Simulation summary

| Crystal | Space group | Theory | Result | measured |
|---|---|---|---|---|
| (010)-oriented LiNbO₃ surface | Pnma | r2SCAN | surface energy per unit area 0.71 J/m² | - |
| C40 VSi₂ | - | r²SCAN+rVV10 | calculated band gap E_g 0.00 eV | band gap 0 eV (a metal, no gap) |